DFT results

When polar orthorhombic (Pca21) ZrO2 with Ce on 6.25% of the cation sites ((111) layer biaxially strained by -3%, one Zr30Ce2O64 quasirandom cell, no configurational averaging) is calculated with LDA (remark: not checked against measurements), the average clamped static dielectric constant is 26.1, the static relative permittivity εr along the film normal at constant strain is 26.9, the tr(ε∞)/3 is 5.66, the κ along the long axis a (static, fixed strain) is 21.1, the static dielectric constant along b at fixed strain is 26.1 and the ε33^S (static, polar axis c) is 31.2. When layered Y-doped Pca2₁ ZrO2, Y on 6.25% of cation sites filling adjacent cation planes ⊥ b in turn, with compensating vacancies on 1.56% of O sites (fully relaxed Zr30Y2O63 supercell) is calculated with r²SCAN, the average clamped static dielectric constant is 26.6, the tr(ε∞)/3 is 4.94, the κ along the long axis a (static, fixed strain) is 21.8, the static dielectric constant along b at fixed strain is 27.7 and the ε33^S (static, polar axis c) is 30.4. We ran PBEsol on Ce-doped m-HfO2 (P21/c), 12.5 cat% Ce (film constrained in plane to the (001) net of the polar phase, biaxially strained by 0%, own lowest-energy orientation, alloy modeled by one Hf28Ce4O64 SQS) (remark: not checked against measurements) and found that its average clamped static dielectric constant is 20.1, its static κ normal to the film at fixed strain, long axis out-of-plane, 2-fold axis in-plane is 17.3, its tr(ε∞)/3 is 5.29, its lowest principal low-frequency permittivity at constant strain, electronic plus ionic is 16.9, its intermediate principal component of the static permittivity tensor (clamped) is 21.1 and its highest principal static k value at fixed strain is 22.1. When anatase TiO2 with 1 Nd for Ti and 1 Ta for Ti in 8 formula units (lowest arrangement found, stress-free, space group P1, the ideal anatase cell's axes a ≤ b, single domain at 0 K and fixed strain) is calculated with PBEsol (remark: the same calculation in r2SCAN+rVV10 missed its lab check; the cell is polar, so this may be a frozen ferroelectric's response), the average static permittivity ⟨εs⟩ is 42.7, the static κ along the a axis is 52.1, the static relative permittivity along the b axis is 50.1 and the static k value in the c direction is 25.9. We ran HSE06 on polar o-Hf0.5Zr0.5O2 co-doped on the cation sublattice with Gd (12.5%) and Nb (12.5%) (σ = 0, single SQS configuration, Hf12Zr12Gd4Nb4O64) and found that its average clamped static dielectric constant is 27.8, its κ along the long axis a (static, fixed strain) is 21.7, its static dielectric constant along b at fixed strain is 29.5 and its ε33^S (static, polar axis c) is 32.3. We ran LDA on (La, Ta)-codoped t-ZrO2 (P42/nmc) with dopants on 6.25% and 6.25% of cation sites, respectively (film constrained in plane to the (001) net of the polar phase, biaxially strained by -2%, own lowest-energy orientation, alloy modeled by one Zr28La2Ta2O64 SQS) (remark: the same calculation in r2SCAN+rVV10 missed its lab check) and found that its average clamped static dielectric constant is 51.1, its total (electronic + ionic) out-of-plane dielectric constant at fixed strain, with the fourfold axis normal to the film is 31.4, its lowest principal low-frequency permittivity at constant strain, electronic plus ionic is 29.3, its intermediate principal component of the static permittivity tensor (clamped) is 35.4 and its highest principal static k value at fixed strain is 88.7. When P42/nmc tetragonal Hf0.5Zr0.5O2, Y on 12.5% of cation sites, compensating O vacancies on 3.12% of O sites (film constrained in plane to the (111) net of the polar phase, biaxially strained by -2%, own lowest-energy orientation, alloy modeled by one Hf14Zr14Y4O62 SQS) is calculated with PBEsol (remark: the same calculation in r2SCAN+rVV10 missed its lab check; linear only in small fields; functionals disagree widely), the average clamped static dielectric constant is 33.6, the out-of-plane static permittivity at fixed strain, fourfold axis about 55° from the film normal is 42.1, the lowest principal low-frequency permittivity at constant strain, electronic plus ionic is 24.7, the intermediate principal component of the static permittivity tensor (clamped) is 32.6 and the highest principal static k value at fixed strain is 43.4. When perovskite SrTiO3 with 4 Ca for Sr in 8 formula units (one quasi-random cell, (001) film clamped to the lattice of SrMoO3, space group Pm, pseudocubic axes a ≤ b, single domain at 0 K and fixed strain) is calculated with r2SCAN+rVV10 with PBEsol's Born charges and ε∞ (remark: this method missed its lab check; the perovskite cell's tilts and polarity may come from its cation order; for one orientation of the dopants; the cell is polar, so this may be a frozen ferroelectric's response; omits the quantum motion that keeps real SrTiO3 non-polar), the average static permittivity ⟨εs⟩ is 52.6, the out-of-plane static dielectric constant is 55.9, the static κ along the a axis is 31.3, the static relative permittivity along the b axis is 70.6 and the static k value in the c direction is 55.9. When RP-phase Ba4Zr3O10 (stress-free, space group Cmce, the ideal Ruddlesden-Popper cell's axes a ≤ b, single domain at 0 K and fixed strain) is calculated with PBEsol (remark: its symmetry isn't settled), the average static permittivity ⟨εs⟩ is 45.1, the static κ along the a axis is 52.7, the static relative permittivity along the b axis is 52.7 and the static k value in the c direction is 30.0. We ran PBEsol on polar orthorhombic (Pca21) HfO2 with In on 12.5% of the cation sites and Ta on 12.5% of the cation sites (stress-free, one quasi-random Hf24In4Ta4O64 cell) and found that its average clamped static dielectric constant is 23.4, its κ along the long axis a (static, fixed strain) is 21.0, its static dielectric constant along b at fixed strain is 25.8 and its ε33^S (static, polar axis c) is 23.5. When Ti-site co-substituted SrTiO3 perovskite (1 Mg + 1 W, 4-f.u. cell) (lowest arrangement found, stress-free, space group P-1, pseudocubic axes a ≤ b ≤ c, single domain at 0 K and fixed strain) is calculated with PBEsol (remark: the same calculation in r2SCAN+rVV10 missed its lab check; functionals disagree over twofold along one direction; omits the quantum motion that keeps real SrTiO3 non-polar), the average static permittivity ⟨εs⟩ is 231, the static κ along the a axis is 288, the static relative permittivity along the b axis is 257 and the static k value in the c direction is 149. We ran r2SCAN+rVV10 on P42/nmc tetragonal Hf0.5Zr0.5O2, Yb on 12.5% of cation sites, compensating O vacancies on 3.12% of O sites (σ = 0, single SQS configuration, Hf14Zr14Yb4O62) (remark: this method missed its lab check; the tetragonal cell is distorted, and is tetragonal only on average) and found that its average clamped static dielectric constant is 31.8, its lowest principal low-frequency permittivity at constant strain, electronic plus ionic is 22.7, its intermediate principal component of the static permittivity tensor (clamped) is 35.2 and its highest principal static k value at fixed strain is 37.6. We ran LDA on La-doped monoclinic Hf0.5Zr0.5O2 (P21/c) with La on 6.25% of cation sites and charge-compensating vacancies on 1.56% of O sites (film constrained in plane to the (111) net of the polar phase, biaxially strained by 0%, own lowest-energy orientation, alloy modeled by one Hf15Zr15La2O63 SQS) (remark: not checked against measurements) and found that its average clamped static dielectric constant is 20.4, its ε⊥ at constant strain (long axis ≈55°, twofold axis ≈55° to the film normal, normal within the obtuse monoclinic angle) is 21.8, its tr(ε∞)/3 is 5.34, its lowest principal low-frequency permittivity at constant strain, electronic plus ionic is 18.8, its intermediate principal component of the static permittivity tensor (clamped) is 20.2 and its highest principal static k value at fixed strain is 22.3. We ran r2SCAN+rVV10 with PBEsol's Born charges and ε∞ on TiO2 (anatase, 16 f.u.) with Ga on 1 of the Ti sites and Cl on 1 of the O sites (lowest-energy config. found, stress = 0, SG P1, ideal anatase axes, a ≤ b, single domain, const. strain, T = 0 K) (remark: this method missed its lab check; the cell is polar, so this may be a frozen ferroelectric's response) and found that its average static permittivity ⟨εs⟩ is 44.5, its static κ along the a axis is 48.5, its static relative permittivity along the b axis is 58.2 and its static k value in the c direction is 26.6. When (Gd, Nb)-codoped t-ZrO2 (P42/nmc) with dopants on 12.5% and 12.5% of cation sites, respectively (σ = 0, single SQS configuration, Zr24Gd4Nb4O64) is calculated with HSE06 (remark: the same calculation in r2SCAN+rVV10 missed its lab check), the average clamped static dielectric constant is 36.6, the lowest principal low-frequency permittivity at constant strain, electronic plus ionic is 23.2, the intermediate principal component of the static permittivity tensor (clamped) is 42.8 and the highest principal static k value at fixed strain is 43.7. We ran r2SCAN+rVV10 on monoclinic (P21/c) ZrO2 (clamped to the polar phase's (111) plane at -3% biaxial strain, in its own lowest orientation) (remark: not checked against measurements) and found that its average clamped static dielectric constant is 20.4, its strain-clamped static permittivity along the film normal, long axis at ~55° and twofold axis at ~55° to the normal, normal within its acute angle is 22.0, its tr(ε∞)/3 is 4.95, its lowest principal low-frequency permittivity at constant strain, electronic plus ionic is 15.8, its intermediate principal component of the static permittivity tensor (clamped) is 20.7 and its highest principal static k value at fixed strain is 24.7. We ran r2SCAN+rVV10 on vacancy-compensated Dy-doped Pca2₁ Hf0.5Zr0.5O2, Dy on 12.5% of cation sites and vacancies on 3.12% of O sites (σ = 0, single SQS configuration, Hf14Zr14Dy4O62) and found that its average clamped static dielectric constant is 24.1, its κ along the long axis a (static, fixed strain) is 20.5, its static dielectric constant along b at fixed strain is 24.1 and its ε33^S (static, polar axis c) is 27.8. We ran PBEsol on Ti-doped m-HfO2 (P21/c), 6.25 cat% Ti (σ = 0, single SQS configuration, Hf30Ti2O64) and found that its average clamped static dielectric constant is 19.4, its lowest principal low-frequency permittivity at constant strain, electronic plus ionic is 15.6, its intermediate principal component of the static permittivity tensor (clamped) is 20.1 and its highest principal static k value at fixed strain is 22.6. We ran r2SCAN+rVV10 with PBEsol's Born charges and ε∞ on a rutile cell of 16 TiO2 formula units with 1 Ti replaced with Al and 1 Li inserted interstitially (lowest-energy config. found, zero-stress cell, s.g. Cm, ideal-rutile axes a ≤ b, monodomain, const. strain, 0 K) (remark: this method missed its lab check; the rutile cell can't hold a distortion that may lower it; undoped rutile TiO2 comes out much too soft) and found that its average static permittivity ⟨εs⟩ is 102, its static κ along the a axis is 80.9, its static relative permittivity along the b axis is 84.9 and its static k value in the c direction is 142. We ran PBEsol on TiO2 (anatase, 8 f.u.) with Ti partially replaced by 1 Al and 1 Sb (stress-free P-42m cell, most stable atomic arrangement found, axes from the ideal anatase lattice (a ≤ b), evaluated for a single domain at 0 K with strain clamped) (remark: the same calculation in r2SCAN+rVV10 missed its lab check) and found that its average static permittivity ⟨εs⟩ is 33.2, its static κ along the a axis is 40.4, its static relative permittivity along the b axis is 40.4 and its static k value in the c direction is 18.8. We ran r2SCAN+rVV10 with PBEsol's Born charges and ε∞ on anatase TiO2 ((112) film at -0.5% biaxial strain, space group C2/c, the ideal anatase cell's axes a ≤ b, single domain at 0 K and fixed strain) (remark: this method missed its lab check) and found that its average static permittivity ⟨εs⟩ is 46.7, its out-of-plane static dielectric constant is 51.3, its static κ along the a axis is 56.4, its static relative permittivity along the b axis is 56.4 and its static k value in the c direction is 27.4. We ran r2SCAN+rVV10 on polar orthorhombic (Pca21) HfO2 with Co on 6.25% of the cation sites and compensating vacancies on 3.12% of the O sites (stress-free, one quasi-random Hf30Co2O62 cell) and found that its average clamped static dielectric constant is 20.7, its κ along the long axis a (static, fixed strain) is 18.6, its static dielectric constant along b at fixed strain is 21.5 and its ε33^S (static, polar axis c) is 21.9. When tetragonal HfO2 in P42/nmc with Gd at 6.25% and Si at 3.12% of the cation sites and O vacancies at 1.56% of the O sites for charge neutrality (σ = 0, single SQS configuration, Hf29Gd2SiO63) is calculated with LDA (remark: the same calculation in r2SCAN+rVV10 missed its lab check; the cell is held, and may deform if free), the average clamped static dielectric constant is 35.8, the lowest principal low-frequency permittivity at constant strain, electronic plus ionic is 22.7, the intermediate principal component of the static permittivity tensor (clamped) is 38.8 and the highest principal static k value at fixed strain is 45.9. When tetragonal Hf0.5Zr0.5O2 in P42/nmc with Y at 3.12% and Sc at 3.12% of the cation sites and O vacancies at 1.56% of the O sites for charge neutrality (σ = 0, single SQS configuration, Hf15Zr15YScO63) is calculated with r2SCAN+rVV10 (remark: this method missed its lab check), the average clamped static dielectric constant is 51.3, the lowest principal low-frequency permittivity at constant strain, electronic plus ionic is 19.0, the intermediate principal component of the static permittivity tensor (clamped) is 63.9 and the highest principal static k value at fixed strain is 71.0.